Computed values

DFT (r2SCAN) run on barium lanthanum indium oxide BaLaInO₄ (No. 29) finished: 5p-projected electron count per Ba site in the occupied bands = 5.8, barium 5p band centre (filled states only, valence band top at zero) = -10.44 eV, 5d-projected electron count per La site in the occupied bands = 1.2, lanthanum 5d band centre (filled states only, valence band top at zero) = -1.92 eV, 4f-projected electron count per La site in the occupied bands = 0.2, lanthanum 4f band centre (filled states only, valence band top at zero) = -1.23 eV
r2SCAN+rVV10 run on C₁₆H₁₉NO₂ (No. 5) finished: avg. Bader charge (C) = 0.10 e, avg. Bader charge (H) = 0.12 e, avg. Bader charge (O) = -1.29 e, avg. Bader charge (N) = -1.20 e
DFT (r2SCAN) run on Bi₃C₂Sc₉ (No. 164) finished: bulk elastic modulus = 84 GPa
DFT (r2SCAN) run on Sr₂Pd₄Zn₅ intermetallic (No. 69) finished: atomic volume = 20 Å³/atom